Simulation summary

AlSc2In (space group Cmcm)
functional: PET-OMAD-S (machine-learned potential)
remark: doubtful: it relaxed to a cell whose proportions differ from the given one's by over 8%
compression modulus: 73 GPa